First-principles data

r2SCAN meta-GGA run on Ca₂VAsO₇ in Cm finished: shortest distance from V to its first shell of neighbours = 1.687 Å, longest distance from V to its first shell of neighbours = 1.782 Å